{"formula": "4H-SiC", "case": "Cl_{C}-Ga_{Si} associate, 4H polytype, charge +1, spin 1/2, on the hexagonal site of C and the hexagonal site of Si, about Cs symmetry, nucleus: Si with 4 C at 1.87 to 1.90 Å, 3.15 Å from the atom with the most spin, mean of 2 alike", "xc": "HSE06", "remark": "the isotropic part lacks core polarization", "principal ²⁹Si hyperfine value (smallest in size) [MHz]": -21.1, "principal ²⁹Si hyperfine value (middle in size) [MHz]": -21.3, "principal ²⁹Si hyperfine value (largest in size) [MHz]": -25.4}
{"formula": "diamond cubic Si", "sg": "Fd3̄m", "case": "Zn_{Si}-Crᵢ associate, charge -1, spin 5/2, about C3v symmetry, nucleus: Si with 4 Si at 2.32 to 2.36 Å, 4.83 Å from the atom with the most spin, mean of 3 alike", "xc": "HSE06", "remark": "the isotropic part lacks core polarization", "principal ²⁹Si hyperfine value (smallest in size) [MHz]": -7.68, "principal ²⁹Si hyperfine value (middle in size) [MHz]": -7.69, "principal ²⁹Si hyperfine value (largest in size) [MHz]": -8.87}
{"formula": "alpha-quartz SiO2", "sg": "P3221", "case": "Ge on Si's site next to interstitial Cu, charge +2, spin 1/2, about C1 symmetry, nucleus: Si with 4 O at 1.57 to 1.69 Å, 2.75 Å from the atom with the most spin", "xc": "HSE06", "remark": "the isotropic part lacks core polarization", "principal ²⁹Si hyperfine value (smallest in size) [MHz]": 2.38, "principal ²⁹Si hyperfine value (middle in size) [MHz]": 3.57, "principal ²⁹Si hyperfine value (largest in size) [MHz]": 4.28}